First-principles data

When NbI₄(021) surface (Cmc2₁) is calculated with r2SCAN+rVV10, the E_surf is 0.15 J/m².

We ran r²SCAN on Fe2CoAl (F-43m) and found that its bulk elastic modulus is 166 GPa.

When YTa₃N₆(10-3) surface (P2₁/m) is calculated with r²SCAN, the E_surf is 1.12 J/m².

When BeAl₂SiN₄ (Pc) is calculated with HSE06, the total magnetic moment per atom is 0.00 μB/atom.

We ran r²SCAN on RhPd₂Be₃(10-10) surface (P-3m1) and found that its vacuum work function is 4.70 eV.

We ran r2SCAN's bands fitted to HSE06's (without spin-orbit coupling) on Zn₂Al₂S₅ (P2₁) (temperature: 300, bands: hse06, carriers: electrons, doping: 19) and found that its HSE06 bandgap used in the calculation is 4.29 eV.

We ran r²SCAN on Lu2ZnSe4 (Fd-3m) and found that its heat of formation is -1.71 eV atom⁻¹.

We ran r2SCAN+rVV10 on spinel Lu₂CdSe₄ and found that its total magnetic moment per atom is 0.00 μB/atom.

We ran r²SCAN on AgZn₂InS₄ (Pmn2₁) and found that its cell volume per atom is 21.9 Å³/atom.

We ran r²SCAN on Ti₃AuN (Cmcm) and found that its calculated density is 8.35 g/cm3, its cohesive energy is 5.55 eV atom⁻¹ and its electronic density of states at the Fermi level N(E_F) is 0.701 per eV per atom.

When Ca₂NH (Fd-3m) is calculated with HSE06, the calculated smallest valence-to-conduction band separation at the same k-point is 2.48 eV.

When TlInS2-III (P63/mmc) is calculated with HSE06, the calculated bandgap is 0.89 eV. Measurements on TlInS2 (C2/c) find a band gap of 2.2 eV (indirect).

We ran r2SCAN+rVV10 on wurtzite HgSe (P6₃mc) and found that its total magnetic moment per atom is 0.00 μB/atom.

When the (102) surface of stannite Cu2ZnSiTe4 (I-42m) is calculated with r2SCAN+rVV10, the E_surf is 0.53 J/m².

When Na₂HgSiTe₄ (I-4) is calculated with r2SCAN, static, by perturbation theory, the powder-averaged static SHG coefficient is 48.33 pm/V and the maximum static SHG coefficient for parallel polarizations is 66.03 pm/V.

When Y₄AuTe₃ (Cmmm) is calculated with r2SCAN+rVV10 (remark: without scattering by electrons; metallic, and in good metals electrons carry most of the heat; the lattice part leaves out scattering by electrons, so may be too high), the r2SCAN phonon thermal conductivity in the a direction at 300 K from Boltzmann transport theory is 9.93 W/m·K, the b-axis κ_l at T = 300 K obtained by solving the BTE with the r²SCAN functional is 7.37 W/m·K, the lattice thermal conductivity along [001] at 300 K obtained by solving the BTE with r2SCAN force constants is 9.49 W/m·K, the lattice contribution to the thermal conductivity at 300 K (directional average, single isotope per element, r2SCAN + BTE) is 9.09 W/m·K and the lattice thermal conductivity along the most conductive direction at 300 K (BTE, r2SCAN) is 9.93 W/m·K.